D024 TiPt3 (P63/mmc), V substituting for Ti (site 2 of 2), 1 in 8; DFT-PBEsol; substitution energy: 1.93 eV
In2Ga2AlAs5 (I-4m2), neutral antisite As on the In sublattice (AsIn), 30-atom cell, from the pure elements; DFT-PBEsol; ΔE_f: 1.64 eV
FeIr2Ga4 (C2/m); PET-OMat-S (machine-learned potential); volume: 15.2 Å^3/atom
MgCd3S3Se (Cm); PET-OMAD-S (machine-learned potential); formation energy from the elements: -0.80 eV/atom
Nb6Cr7 (R-3m); SevenNet-0 (machine-learned potential); formation energy from the elements: -0.07 eV/atom
BeGeN2, (110) surface slab, about 7 Å thick (on the ordered crystal's own axes); DFT-PBEsol; length of lattice vector a: 5.904 Å; lattice parameter b: 8.432 Å; average nearest-neighbor distance ⟨d_NN⟩: 1.726 Å; vertical distance between the top and bottom atoms: 5.960 Å
infinite-layer SrCuO2 (P4/mmm), Sc substituting for Sr, 1 in 8; DFT-r2SCAN; length of lattice vector a: 3.904 Å; unit cell dimension c: 3.356 Å; ⟨d⟩ from the doped site to its 8 NNs: 2.344 Å; ΔV_atom/V_atom: -2.802 %
L12 Pt3Sn (Pm-3m), Ca substituting for Sn, 1 in 8; DFT-r2SCAN; DOS within ~0.4 eV of E_F: 0.411 states/eV per atom
Cu2ZnBr4(101) surface (I-42m), 10.0 Å film; DFT-HSE06; electron affinity χ: 3.32 eV
Cs2AgCuBr6(100) surface (I4/mmm), 7.4 Å film; DFT-HSE06; computed minimum vertical band gap: 1.497 eV
CaFeNiSi2 (I-4m2), neutral Si vacancy (VSi), 45-atom cell, from the pure elements; r²SCAN+rVV10; ΔE_f: 2.62 eV
Al4PAs3 (Pmn2_1), Zn incorporated on the Al sublattice (ZnAl) (site 3 of 4), 1 in 16; r²SCAN+D3(BJ)-ATM (remark: doubtful: it includes the strain energy of another functional's geometry); substitution energy: 1.63 eV
Au2Sn3 (R-3c), (10-11) surface, 8.8 Å film; r²SCAN+SOC; computed band gap: 0.00 eV
chalcostibite CuSbS2 (Pnma), Cr substituting for Cu, 1 in 8; DFT-r2SCAN; total spin magnetic moment of the cell: 5 Bohr magnetons; largest local spin magnetic moment μ_spin: 3.733 Bohr magnetons
Mg3In2Ge3N8 (P-4), Na incorporated on the Mg sublattice (NaMg) (site 1 of 2), 1 in 6; DFT-HSE06; substitution energy: 3.26 eV
Hf2Pt3Pd(110) surface (P4mm), 9.7 Å film; DFT-r2SCAN (remark: doubtful); DOS within ~0.2 eV of E_F: 0.351 states/eV per atom